interstitial O segregated to the (101)[010] STGB of the θ phase CuAl2 (one segregated atom for every 0.92 nm² of boundary) was studied in r²SCAN (remark: not checked against measurements; a lower structure of the clean boundary exists), where its ΔE_seg for the preferred segregation site, vs an interstitial site in bulk CuAl2 (<0 = bound) equals -0.54 eV.
Within RPBE, interstitial H at the metastable form of the coincidence interface of Al-terminated θ-CuAl2(001) with Ta-terminated WC-type TaN(0001) (1 solute per 1.08 nm², 3:15 surface unit cell match, twist angle 15°, TaN strain 0.1% and -3.7%) (remark: not checked against measurements; an idealized interface, with no sites tried inside the TaN; the clean interface may be only metastable) is found to have a ΔE_seg for the preferred segregation site, vs an interstitial site in bulk CuAl2 (<0 = bound) of -0.37 eV.
interstitial C at the coincidence interface of Al-terminated θ-CuAl2(001) with Ti(0001) (areal solute density 1/1.08 nm⁻², commensurate 3:15 surface cells, θ = 15°, ε(Ti) = 0.1%, -3.6%) was studied in r²SCAN (remark: not checked against measurements; an idealized interface, with no sites tried inside the Ti; the partner has distorted; the host has moments that may be an artifact; the interface was relaxed in a higher electronic state), where its ΔE_seg for the preferred segregation site, vs an interstitial site in bulk CuAl2 (<0 = bound) equals -2.43 eV.
interstitial O at the coincidence interface of Al-terminated θ-CuAl2(001) with TiN(001) (1 solute per 0.72 nm², 1:4 surface unit cell match, twist angle 0°, TiN strain 0.3% and 0.3%) was studied in GGA-PBEsol (remark: not checked against measurements; an idealized interface, with no sites tried inside the TiN), where its ΔE_seg for the preferred segregation site, vs an interstitial site in bulk CuAl2 (<0 = bound) equals -0.35 eV.
interstitial C at the coincidence interface of Al-terminated θ-CuAl2(001) with O-terminated α-quartz SiO2(0001) (1 solute per 1.08 nm², 3:5 surface unit cell match, twist angle 15°, SiO2 strain 3.5% and -0.4%) was studied in RPBE (remark: not checked against measurements; an idealized interface, with no sites tried inside the SiO2; the partner has distorted), where its ΔE_seg for the preferred segregation site, vs an interstitial site in bulk CuAl2 (<0 = bound) equals -1.00 eV.